Simulation summary

Within LDA, wurtzite AlN (at a pressure of 3 GPa) is found to have a harmonic average of the effective mass of holes over crystal directions of 0.664 m0.
orthorhombic Sc4Fe2InAl [Pmmm, #47] (biaxial ε_∥ = +2.4%, (010) plane) was studied in PBE, where its unit cell dimension a equals 3.294 angstrom, its unit-cell parameter b equals 6.337 angstrom, its c-axis lattice parameter equals 7.170 angstrom, its theoretical density equals 4.808 g/cm^3, its average nearest-neighbor distance ⟨d_NN⟩ equals 2.816 angstrom and its shortest Fe–neighbor distance in the first coordination shell equals 2.718 angstrom.
monoclinic WPbSi2O8 [Pm, #6] was studied in HSE06, where its calculated minimum direct band gap equals 2.017 eV.
Within PBEsol, monoclinic Ti3Cr3S [Cm, #8] is found to have a D(E) averaged from about 0.2 eV below to about 0.2 eV above E_F of 0.754 states/eV per atom.
Mn4Co4Si3Sn [Pm] was studied in PBE, where its largest local spin magnetic moment μ_spin equals 3.080 μB.
A two-dimensional (2D) nanosheet of ZrSSe (keeping the TiSSe lattice) was studied in r2SCAN, where its calculated VBM–CBM gap equals 0.0 eV.
NaLiSe [F-43m] was studied in PBE (remark: without LO-TO splitting), where its maximum zone-center phonon frequency (no LO-TO splitting) equals 235 cm^-1.
Within WC, IrSi [P63mc] is found to have a calculated VBM–CBM gap of 0.0 eV.